r2SCAN+rVV10 predicts that Rh2LaAs [No. 63] has an enthalpy of formation of -1.0 eV atom⁻¹. r2SCAN meta-GGA predicts that HfGeO4 [No. 1] has a magnetization M of 0.0 μ_B/atom. HSE06 hybrid DFT predicts that half-Heusler HfIrSb [F-43m] has a calculated band gap of 1.7 eV. r2SCAN meta-GGA predicts that Nb6K2P3S6 [No. 26] has an average volume per atom of 20 Å³/atom. r2SCAN meta-GGA predicts that IrNi2 [No. 63] has a mass density of 14.30 g cm⁻³, a signed distance to the hull of all other phases (positive above) of 43 meV atom⁻¹, a cohesion energy of 5.45 eV atom⁻¹ and a total DOS at the Fermi energy of 0.96 per eV per atom. r2SCAN meta-GGA gives Au2Ta3Ti2 [No. 139] an enthalpy of formation of -0.3 eV atom⁻¹. r2SCAN+U gives Sc16W7O46 [C2/m] an enthalpy of formation of -3.2 eV atom⁻¹. r2SCAN meta-GGA predicts that PdLaGe [No. 109] has an average volume per atom of 23 Å³/atom. r2SCAN meta-GGA predicts that the (101) surface of KCuHfSe3 [Pnma] has a surface energy σ of 0.4 J m⁻². r2SCAN+rVV10 predicts that Ga4PtRbGe2 [No. 123] has a magnetization M of 0.0 μ_B/atom. r2SCAN+rVV10 gives Bi4Sr3Sb2O18 [No. 150] a mass density of 6.55 g cm⁻³, a signed distance to the hull of all other phases (positive above) of 30 meV atom⁻¹ and a cohesion energy of 4.44 eV atom⁻¹. r2SCAN meta-GGA gives the (0 0 1) face of Pt2Co [No. 139] a work function Φ of 5.2 eV. r2SCAN+U predicts that cubic V2HfO7 [No. 205] has an enthalpy of formation of -2.8 eV atom⁻¹. r2SCAN+rVV10 gives MoTiHfO7 [No. 11] a calculated band gap of 2.5 eV. r2SCAN meta-GGA predicts that VGaBe2N4 [No. 121] has an elastic shear modulus of 114 GPa and a Young's modulus (Y) of 287 GPa. r2SCAN meta-GGA gives PbCuSm [No. 186] an elastic shear modulus of 48 GPa and a Young's modulus (Y) of 119 GPa.